Crystal & Symmetry & Method & Remark & Formation energy referenced to the Fm$\bar{3}$m phases of Mg$_{2}$Ge and Zn$_{2}$Ge [meV per atom] \\
\hline
Mg3Zn5Ge4 & P-43m & GGA-PBEsol & doubtful: the cell and its end members may not have kept one structure & -8.646 \\